## elementary step Rh(cyclo[CCHCHCHCH])(CH<sub>2</sub>CHCHCH<sub>2</sub>)(ads) → Rh(CH<sub>2</sub>CHCHCH<sub>2</sub>)(ads) + cyclo[CCHCHCHCH](ads) on the Rh(111) surface
RPBE//rev-vdW-DF2 results
remark: this method puts whole depositions too far uphill
ΔE of reaction with adsorbates at infinite separation: 0.83 eV

## c-[C(CHC)CHCHCHCHCH]* + O* → c-[C(CHC)CHCCHCHCH]* + OH* on Ru(0001)
rev-vdW-DF2 results
remark: not checked against measurements
ΔE of reaction with adsorbates at infinite separation: 1.03 eV

## CH<sub>2</sub>CHCCH(a) → CH<sub>2</sub>CHCC(a) + H(a) on RhAl(110)-Al/Rh
RPBE//rev-vdW-DF2 results
remark: not checked against measurements
ΔE of reaction with adsorbates at infinite separation: 0.26 eV

## elementary step Al(acac)(N(CH<sub>3</sub>)<sub>2</sub>)2* → Al(acac)(N(CH<sub>3</sub>)<sub>2</sub>)* + N(CH<sub>3</sub>)<sub>2</sub>* over CoAl(110) with mixed Al/Co termination, acac: acetylacetonate
rev-vdW-DF2 results
remark: this method puts whole depositions too far uphill
ΔE of reaction with adsorbates at infinite separation: -0.16 eV

## amorphous Si2N2O with 1.7 NH2, 3.4 OH and 3.4 NH per nm², reaction NH2* + aniline → NHPh* + NH3, 1.18 nm² cell
rev-vdW-DF2//r2SCAN+rVV10 results
remark: not checked against measurements; its edge-sharing tetrahedra may be unusually reactive; one patch of a glass that a learned potential made; the slab has a lower form
energy change of reaction from isolated reactants to adsorbed products: -0.56 eV
reaction energy including product desorption, relative to the separated reactants: -0.18 eV
energy cost of desorbing the volatile by-product: 0.38 eV

## methylated a-SiO<sub>2</sub> representing SiOCH, with surface densities of 2.8 nm⁻² for Si-CH<sub>3</sub> and 1.4 nm⁻² for OH, reaction [CH3O3S]* + Ru(tmm)(CO)3 → [CH3O3S]Ru(tmm)(CO)2* + CO (Ru(tmm)(CO)3 = tricarbonyl(trimethylenemethane)ruthenium) at a full inhibitor layer of methanesulfonic acid (bound by MeSO3H + OH* → CH3SO3* + H2O; 0.7 per nm²), 1.45 nm² periodic slab model
ωB97M-V//r2SCAN+rVV10 results
remark: not checked against measurements; one patch of a glass that a learned potential made; the slab may have a lower form
energy change of reaction from isolated reactants to adsorbed products: 0.86 eV
reaction energy including product desorption, relative to the separated reactants: 0.93 eV

## bare Mo(110) surface, reaction [C5H4N]* + Mo(NtBu)2(NMe2)2 → NMe2* + [C5H4N]Mo(NtBu)2(NMe2)* (Mo(NtBu)2(NMe2)2 = bis(tert-butylimido)bis(dimethylamido)molybdenum) at a full inhibitor layer of pyridine (bound by pyridine → C5H4N* + ½ H2; 4.6 per nm²), less one molecule per cell,, 1.54 nm² periodic slab model
optB88-vdW//r2SCAN+rVV10 results
remark: not checked against measurements
energy change of reaction from isolated reactants to adsorbed products: 1.11 eV

## IrCl3* → IrCl2* + Cl* on Ir(111)
optB88-vdW//rev-vdW-DF2 results
remark: this method puts whole depositions too far uphill; a bond is so stretched that an adsorbate may be little more than its pieces
ΔE of reaction with adsorbates at infinite separation: -0.25 eV